{"formula": "ordered GeS1.5Se0.5", "sg": "Pm, No. 6", "case": "+2% equibiaxial strain in (100), other strain components zero", "xc": "mBJ", "calculated smallest direct gap [eV]": 1.192}
{"formula": "WAlS3O", "sg": "P-1, No. 2", "xc": "PBEsol", "density of states within about 0.4 eV of the Fermi level [states/eV per atom]": 0.340, "shear modulus (Hill average) [GPa]": 44.18, "Young's modulus (Hill average) [GPa]": 105.7, "highest zone-centre vibration of the computed cell [cm⁻¹]": 698.0, "Poisson's ratio (Hill average)": 0.196, "longitudinal speed of sound in a polycrystal [km/s]": 4.756}
{"formula": "Ti2Pd3", "sg": "C2/m, No. 12", "xc": "PET-OMat-S (machine-learned potential)", "formation energy [eV/atom]": -0.58}
{"formula": "Zn2GeSiBiSb3", "sg": "P1, No. 1", "xc": "PET-OMAD-S (machine-learned potential)", "shear modulus (Hill average) [GPa]": 24.17, "Young's modulus (Hill average) [GPa]": 62.37, "Poisson's ratio (Hill average)": 0.290, "longitudinal speed of sound in a polycrystal [km/s]": 3.718, "transverse speed of sound in a polycrystal [km/s]": 2.020, "elastic Debye temperature [K]": 220.3}
{"formula": "Ti4PtAg", "sg": "P4/mmm, No. 123", "xc": "LDA", "density of states within about 0.2 eV of the Fermi level [states/eV per atom]": 0.608}
{"formula": "Hf3ScP4", "sg": "P3m1, No. 156", "xc": "r2SCAN", "lowest optical phonon at the zone centre (negative if imaginary) [cm⁻¹]": 82.38}
{"formula": "Zr2TiSe3Te3", "sg": "P3m1", "xc": "PBEsol", "remark": "doubtful: it includes the strain energy of another functional's geometry", "formation energy [eV/atom]": -1.03}
{"formula": "Be4SO3", "sg": "Amm2", "case": "-1% biaxial strain in the (001) plane", "xc": "r2SCAN+D3(BJ)", "lowest optical phonon at the zone centre (negative if imaginary) [cm⁻¹]": 141.2, "mean electronic relative permittivity": 3.683, "long-wavelength refractive index (mean over directions)": 1.919}
{"formula": "In3Al2SbSe6", "sg": "C2/m", "xc": "HSE06", "remark": "doubtful: the gap is so narrow that the bands may be inverted", "mean electron effective mass [m_e]": 0.15}
{"formula": "Sc2GaN3", "sg": "P-3m1, No. 164", "case": "+1% equibiaxial strain in (0001), other strain components zero", "xc": "PBE0-1/3", "calculated smallest direct gap [eV]": 4.612}
{"formula": "Hg4Br5ClI2", "sg": "Fmm2, No. 42", "xc": "r2SCAN+D3(BJ)", "volume [Å³/atom]": 34.2}
{"formula": "MgLaCd2", "sg": "Fm-3m, No. 225", "xc": "LDA", "formation energy [eV/atom]": -0.36}
{"formula": "HfOsP", "sg": "P-62m", "case": "on the lattice of TiOsP", "xc": "TM", "density of states within about 0.2 eV of the Fermi level [states/eV per atom]": 0.545}
{"formula": "4Hb-TaS2", "sg": "P63/mmc", "case": "-1.5% biaxial strain in the (11-20) plane", "experimental value": "unstrained TaS2 (4Hb, P63/mmc): a = 3.332, c = 23.62 Å; unstrained TaS2 (trigonal): density 7.16 g/cm³ (powder, x-ray diffraction)", "xc": "r2SCAN+D3(BJ)", "lattice constant c [Å]": 23.41, "density [g/cm³]": 7.262, "mean distance to the nearest neighbour [Å]": 2.451, "shortest distance from S to its first shell of neighbours [Å]": 2.449, "longest distance from S to its first shell of neighbours [Å]": 2.468, "strain normal to the (11-20) plane [%]": 0.542}
{"formula": "CoAgTe4", "sg": "P2/m, No. 10", "case": "1.5 GPa", "xc": "SevenNet-l3i5 (machine-learned potential)", "lowest optical phonon at the zone centre (negative if imaginary) [cm⁻¹]": 47.56}
{"formula": "CdZn4S4Se", "sg": "I-4m2, No. 119", "xc": "PBEsol", "elastic Debye temperature [K]": 302.4}
{"formula": "Li2SnPbSe3", "sg": "Cm", "xc": "r2SCAN", "mean electron effective mass [m_e]": 0.25}
{"formula": "SrGa2B2O7", "sg": "R32", "xc": "MACE-MPA-0 (machine-learned potential)", "formation energy [eV/atom]": -2.51}
{"formula": "MgAg2GeO4", "sg": "I-4, No. 82", "xc": "PBEsol", "remark": "doubtful: the gap is so narrow that the bands may be inverted", "mean electron effective mass [m_e]": 0.24}
{"formula": "YV2Al4", "sg": "I4/mmm, No. 139", "xc": "PBEsol", "volume [Å³/atom]": 16.5}
{"formula": "InAl3Ga3P4Sb3", "sg": "Cm, No. 8", "case": "+3% (001) biaxial strain", "xc": "PBEsol", "calculated band gap [eV]": 0.23}
{"formula": "Ga5Al2P4As3", "sg": "R3m, No. 160", "xc": "PET-OMAD-S (machine-learned potential)", "elastic constant C44 [GPa]": 35.66, "Poisson's ratio (Hill average)": 0.264, "Vickers hardness (empirical estimate) [GPa]": 6.181, "longitudinal speed of sound in a polycrystal [km/s]": 5.523, "transverse speed of sound in a polycrystal [km/s]": 3.126, "elastic Debye temperature [K]": 373.5}
{"formula": "Cu2AlGaI8", "sg": "C2, No. 5", "xc": "PET-MAD-S 1.6 (machine-learned potential)", "transverse speed of sound in a polycrystal [km/s]": 1.293, "elastic Debye temperature [K]": 127.7}
{"formula": "Ga2AlBP4", "sg": "P3m1, No. 156", "case": "+1.5% (10-10) biaxial strain", "xc": "r2SCAN+rVV10+SOC", "energy relative to the unstrained cell [meV/atom]": 5.667, "mean in-plane stress, positive in tension [GPa]": 3.287}
{"formula": "Pb3In2O5Se", "sg": "P4/mmm, No. 123", "xc": "HSE06", "lowest optical phonon at the zone centre (negative if imaginary) [cm⁻¹]": -156.2}
{"formula": "La2Y2TeSe3At4", "sg": "Cm, No. 8", "xc": "r2SCAN+D3(BJ)-ATM", "volume [Å³/atom]": 38.3}
{"formula": "NaGaAs", "sg": "C2/m", "case": "-2% biaxial strain in the (001) plane", "xc": "B3LYP", "calculated smallest direct gap [eV]": 1.350, "energy relative to the unstrained cell [meV/atom]": 4.459, "mean in-plane stress, positive in tension [GPa]": -1.517}
{"formula": "Sc3SbTe2", "sg": "Immm, No. 71", "xc": "OFR2", "remark": "doubtful: it includes the strain energy of another functional's geometry", "formation energy [eV/atom]": -1.18}
{"formula": "Si2CGe", "sg": "P-4m2, No. 115", "xc": "GFN1-xTB (tight binding)", "remark": "without LO-TO splitting", "highest zone-center phonon frequency [cm-1]": 540}
{"formula": "YHfPtPd", "sg": "F-43m, No. 216", "xc": "WC", "density of states within about 0.2 eV of the Fermi level [states/eV per atom]": 0.821, "mean Fermi velocity [10⁵ m/s]": 4.773}
{"formula": "SrIn2SnO6", "sg": "R3", "xc": "r2SCAN50", "volume [Å³/atom]": 13.1}
{"formula": "RuNiCu4", "sg": "P4/mmm, No. 123", "xc": "r2SCAN", "resistivity times mean free path, ρλ (along c) [10⁻¹⁶ Ω m²]": 15.73}